Calculated properties

Compound  Symmetry  System  Theory  Remark  Result
MnO  No. 8  -  SCAN  -  total magnetic moment per atom 0.00 μB per atom
HgIn4P4Te  No. 160  -  HSE06 hybrid DFT  doubtful: it includes the strain energy of another functional's geometry  E_f -0.28 eV atom⁻¹
orthorhombic PbO  -  external pressure of 4 GPa  rev-vdW-DF2  -  me* 0.25 mₑ
TaMo15  Pm-3m  +1.5% biaxial strain in the (001) plane  HSE12  -  atomic volume 15.8 Å³ per atom
MgTaAu6  P4/mmm  -1.2% biaxial strain in the (100) plane  HSE06 hybrid DFT  -  atomic volume 17.6 Å³ per atom
OsGa2  No. 70  -  r2SCAN+rVV10  -  calculated minimum direct band gap 1.067 eV
InAlSb2  No. 160  (0001) biaxial strain, ε = +1%  rev-vdW-DF2  -  lowest q = 0 optical phonon frequency ν_opt (minus sign if imaginary) 39.35 cm^-1
TiBr2I2  Cmmm  +3.6% shear strain between [001] and [100]  GGA-PBEsol  -  calculated minimum direct band gap 0.263 eV
CdHgS2  No. 33  (001) biaxial strain, ε = +1.5%  GGA-PBEsol  -  calculated energy gap 0.29 eV
Ti2Rh2ZnCu  No. 12  -  WC  -  electronic density of states near the Fermi level (within about 0.2 eV) 0.671 states/eV per atom
CuHg2GaS4  No. 39  -  SevenNet-l3i5 (machine-learned potential)  -  bulk modulus 60 GPa
chalcopyrite CuInS2  I-42d  +3% uniaxial strain along [100], other dimensions held  GGA-PBEsol  -  E_strain 5.078 meV/atom; axial stress under uniaxial loading (tensile positive) 2.757 GPa